First-principles data

1. CaB2C2 [I4/mcm]: a calculation of effective masses (r2SCAN on HSE06's structure, without spin-orbit coupling) hole effective mass in the lightest direction 0.45 m0, hole effective mass in the heaviest direction 0.87 m0, splitting between the top two valence bands at the VBM 1.01 eV, smallest splitting between the lowest and next conduction bands near the conduction band minimum 2.78 eV, smallest energy separation to the next band among states near the valence band maximum 0.71 eV, mean m* of the heavier charge carrier (r²SCAN) 0.62 m0
2. CuAuH2Se2 [P2/c]: HSE06 calculated VBM–CBM gap 2.35 eV
3. Tl9SbTe3S3 [P1]: r2SCAN+rVV10 low-frequency dielectric constant 35.8
4. HgW2S4 [P-6m2]: r2SCAN+rVV10 electron DOS mass 1.02 m0, electron effective mass in the lightest direction 0.64 m0, largest principal value of the conduction-band effective mass tensor 0.67 m0, CB to CB+1 separation ΔE at the CBM k-point 0.19 eV, m*_DOS,h 0.76 m0, hole effective mass in the lightest direction 0.49 m0